Simulation summary

According to HSEsol, ScBiIn2O6 in P-3m1 has a computed minimum direct band gap of 3.292 eV.